| crystal | space group | method | E_form [eV atom⁻¹] | expt. |
|---|---|---|---|---|
| potassium beryllium zinc phosphide KBe₂Zn₂P₃ | R-3m | r2SCAN | -0.4 | - |
| lithium hydroselenide | R3m | PBE | -0.6 | - |
| AgAlGeSe4 | I-4 | r2SCAN | -0.6 | - |
| tantalum oxide phosphate | Cc | r2SCAN | -2.8 | - |
| Li2GeN2 | I-42d | r2SCAN+rVV10 | -0.6 | - |
| lutetium gallium zirconium fluoride Lu₃GaZr₂F₂₀ | C2 | r2SCAN | -4.0 | - |
| β-stannous sulfide | Cmcm | vdW-DF3-opt2 | -0.5 | SnS (orthorhombic, Pnma): formation enthalpy -101 kJ/mol, or -0.523 eV/atom |
| Mg₂TiSiO₆ | R3 | r2SCAN | -3.1 | - |
| LaCuH3 | Pm-3m | r2SCAN | -0.3 | - |
| CdZn(SeCN)4 | I-4 | r2SCAN | 0.1 | - |
| Hg2BOF3 | P21/m | r2SCAN+rVV10 | -2.0 | - |
| Na₇As₃H₂ | I4/mmm | PBEsol | -0.3 | - |
| InSb(P₂O₇)₂ | Pna2₁ | r2SCAN+rVV10 | -2.2 | - |
| intermetallic ScInPb₆ | Fm-3m | r2SCAN+rVV10 | -0.1 | - |
| intermetallic SrPt₂Al₂ | I4/mmm | r2SCAN | -0.9 | - |
| Pt₄SiH₂ | Cmmm | PBEsol | -0.3 | - |